Simulation summary

At the DFT (r2SCAN) level, the point defect As_Si in Sc3Si2 (scandium silicide) [P4/mbm] (1 out of 12) shows a lattice parameter a of 7.018 Å, a cell length c of 3.936 Å, a mean dopant–nearest-neighbour distance of 2.619 Å and a lattice volume change on a per-atom basis of -0.023 %.

At the DFT (r2SCAN) level, Ga5PAs3Sb [R3m] shows a lattice parameter a of 4.046 Å and a cell length c of 49.55 Å.

According to DFT (r2SCAN), the point defect Ca_Mg in Mg3RhPd2Ga3 intermetallic [P-62m] (1 out of 9) has a density of electronic states g(E) within roughly 0.4 eV on either side of the Fermi level of 0.342 states/eV per atom.

At the DFT (LDA) level, ZrS2I2 [P-1] (remark: doubtful: it includes the strain energy of another functional's geometry) shows a formation enthalpy of -1.3 eV per atom.

At the hybrid DFT (HSE06) level, the (11-20) face of RbBrF2 [R-3m] (thickness t = 6.8 Å) shows an average distance from each atom to its closest neighbor of 2.158 Å, a film thickness (nucleus to nucleus) of 4.407 Å and a shortest interatomic distance of 1.955 Å.

According to r²SCAN-L, the point defect Cu_Zn in Ba2ZnSi3 (barium zinc silicide) [Fmmm] (1 out of 4) has a density of electronic states g(E) within roughly 0.4 eV on either side of the Fermi level of 0.393 states/eV per atom.

According to hybrid DFT (HSE06), Ca6FeN5 (calcium iron nitride) [P6_3/mcm] has a largest atomic spin magnetic moment of 2.601 Bohr magnetons.

According to r²SCAN+rVV10+SOC, the point defect Pb_In in InSn3 intermetallic [I4/mmm] (1 out of 8) (remark: doubtful) has a density of electronic states g(E) within roughly 0.4 eV on either side of the Fermi level of 0.449 states/eV per atom.

At the hybrid DFT (HSE06) level, a neutral Cr vacancy in ScCrO3 [Pnma] (40-atom cell) (remark: not the ground state) shows a calculated highest occupied to lowest unoccupied eigenvalue gap of 1.265 eV, a net spin magnetisation per cell of 18 Bohr magnetons and a largest atomic spin magnetic moment of 2.592 Bohr magnetons.

According to DFT (r2SCAN), the (001) face of α-PbCl2-type manganese(II) fluoride (thickness t = 10.3 Å) (remark: not the ground state) has an ionization potential (IP) of 5.8 eV.

At the r²SCAN+SOC level, the point defect Ga_Pb in lead dioxide (PbO2) [Pnma] (1 out of 8) shows a density of electronic states g(E) within roughly 0.4 eV on either side of the Fermi level of 0.712 states/eV per atom.

At the DFT (r2SCAN) level, Rh4NiPdZn6 intermetallic [I4/mmm] shows a formation enthalpy of -0.4 eV per atom.

According to DFT (LDA), the point defect Ag_Sr in strontium tungstate (SrWO4) [C2/c] (1 out of 4) (remark: doubtful: it includes the strain energy of another functional's geometry) has an energy of substitution of 9.0 eV.

According to HSEsol, the point defect V_O^× (next to 1 Ta and 1 Ti) in Sr3Ta2TiO9 (strontium tantalum titanium oxide) [P-3m1] (supercell of 30 atoms) has a density of electronic states g(E) within roughly 0.4 eV on either side of the Fermi level of 0.264 states/eV per atom.

At the WC level, YTiCu5Pd [Pmm2] shows a density of electronic states g(E) within roughly 0.4 eV on either side of the Fermi level of 0.599 states/eV per atom.

According to DFT (r2SCAN), the (11-20) face of calcium nitride chloride (Ca2NCl) [P6_3/mmc] (thickness t = 5.4 Å) has a conduction band minimum below the vacuum level of 1.8 eV.

According to r²SCAN+SOC, CaLaPTe [R3m] (remark: doubtful: it includes the strain energy of another functional's geometry) has a formation enthalpy of -1.8 eV per atom.

According to DFT-PBEsol, the point defect V_S^× (next to 1 Hg and 3 Zn) in ordered Hg0.5Zn0.5S [R3m] (28-atom host supercell, chemical potentials taken from the elemental phases) (remark: doubtful: two programs disagree under PBEsol) has an E_f of 2.0 eV.

At the DFT-PBEsol level, Zn substituting for Cu (next to 6 Co, 2 Cu and 4 Pt) in Co3Pt2Cu3 [Pmmm] (1 in 12) shows a density of electronic states g(E) within roughly 0.4 eV on either side of the Fermi level of 1.119 states/eV per atom, a DOS spin polarization near E_F of -68.05 %, a net spin magnetisation per cell of 24 Bohr magnetons and a largest atomic spin magnetic moment of 1.849 Bohr magnetons.

According to HSEsol+SOC, the (010) face of NbCuSn intermetallic [Pnma] (thickness t = 3.9 Å) has a density of electronic states g(E) within roughly 0.2 eV on either side of the Fermi level of 0.442 states/eV per atom.

At the hybrid DFT (HSE06) level, La4Zn3Ga intermetallic [R-3m] shows an elastic stiffness constant C33 of 94.13 GPa, an elastic stiffness constant C44 of 23.93 GPa, a ν_VRH of 0.260, a polycrystalline longitudinal elastic wave velocity v_l of 3.648 km s⁻¹, a speed of sound (shear waves, polycrystal) of 2.077 km s⁻¹ and a Debye temperature from elastic wave velocities of 229.1 K.

At the DFT-PBEsol level, Ru4CoAu4 intermetallic [I4/mmm] shows a mass per unit volume of 15.66 g/cm³, an average distance from each atom to its closest neighbor of 2.637 Å, a lattice parameter a of 8.350 Å, a cell length c of 3.806 Å, a mean Au–neighbor distance (12 nearest neighbors) of 2.775 Å and a mean Co–neighbor distance (12 nearest neighbors) of 2.782 Å.

According to hybrid DFT (HSE06), VWRu intermetallic [P4/nmm] has a density of electronic states g(E) within roughly 0.2 eV on either side of the Fermi level of 0.401 states/eV per atom.

According to hybrid DFT (HSE06), a (001)-oriented film of Fe5Ni6Ge (iron nickel germanide) (thickness t ≈ 10 Å (ordered-cell indices), Co substitution at the outermost Fe sites) has a workfunction of 4.3 eV.